## MoCr2SiO6 (P1, #1), temperature: 300 K
r2SCAN+U results
median mean free path (MFP) of heat-conducting phonons: 54 nm
κ-weighted median phonon speed: 4.3 km s⁻¹
τ_median of heat-conducting phonons: 10 ps